First-principles data

amorphous Ga-Zn mixed oxide with a molar Ga-to-Zn ratio of 5:1, O atom (neighbours Ga at 1.87 Å (which has 5 O), Ga at 1.90 Å (3 O), Ga at 1.91 Å (3 O); 2.25 Å from the defect) at an O vacancy with one H 2.8 Å away (charge -1; as H on metal; the missing O was bonded to 3 Ga; the metals nearest to the vacant site are Ga at 1.5 Å, Ga at 1.6 Å, Ga at 2.3 Å, Ga at 2.9 Å and Ga at 3.1 Å) by r2SCAN (remark: not checked against measurements; a learned potential made the glass; metals trap two of the electrons; without the cell's charged background, about 0.2 eV higher per unit of positive charge; with the core hole its sign may differ) => initial-state O 1s binding-energy shift (relative to its element's mean in the defect-free film) -0.49 eV, initial-state O 1s binding-energy shift (relative to the same atom without the defect) -0.45 eV
amorphous In-Ga oxide (In:Ga = 1:1), O atom (bonded to 1 In and 2 Ga; 3.58 Å from the defect) at an O vacancy with one H 2.1 Å away (charge -1; as H on metal; the missing O was bonded to 2 In and 1 Ga; the metals nearest to the vacant site are Ga at 1.6 Å, In at 2.0 Å, In at 2.2 Å, In at 3.7 Å and Ga at 3.7 Å) by r2SCAN (remark: not checked against measurements; a learned potential made the glass; it may ionize in a larger cell; metals trap two of the electrons, and in HSE06 such forms are almost never as stable as charge +1; without the cell's charged background, about 0.2 eV higher per unit of positive charge; with the core hole its sign may differ) => initial-state O 1s binding-energy shift (relative to its element's mean in the defect-free film) -0.08 eV, initial-state O 1s binding-energy shift (relative to the same atom without the defect) -0.04 eV
a-In–Ga–Zn–O with cation ratio In:Ga:Zn = 1:4:1, O atom (bonded to 1 In, 2 Ga and 1 Zn; 2.37 Å from the defect) at interstitial H (charge -1; as a hydroxyl; nearest metals Ga at 2.3 Å, Ga at 2.5 Å, Ga at 2.5 Å, Ga at 2.6 Å and Ga at 2.7 Å) by r2SCAN (remark: not checked against measurements; a learned potential made the glass; it may ionize in a larger cell; metals trap two of the electrons, and in HSE06 such forms are almost never as stable as charge +1; without the cell's charged background, about 0.2 eV higher per unit of positive charge; with the core hole its sign may differ) => initial-state O 1s binding-energy shift (relative to its element's mean in the defect-free film) -0.03 eV, initial-state O 1s binding-energy shift (relative to the same atom without the defect) 0.00 eV
amorphous Ga-Zn mixed oxide with a molar Ga-to-Zn ratio of 1:2, O atom (bonded to 1 Ga and 2 Zn; 3.94 Å from the defect) at an O vacancy holding two H (charge 0; as two H on metals; the missing O was bonded to 1 Ga and 3 Zn; nearest metals Ga at 1.8 Å, Zn at 2.1 Å, Zn at 2.2 Å, Zn at 3.1 Å and Zn at 3.2 Å) by r2SCAN (remark: not checked against measurements; a learned potential made the glass; includes a lasting rearrangement of the glass; with the core hole its sign may differ) => initial-state O 1s binding-energy shift (relative to its element's mean in the defect-free film) -0.35 eV, initial-state O 1s binding-energy shift (relative to the same atom without the defect) 0.09 eV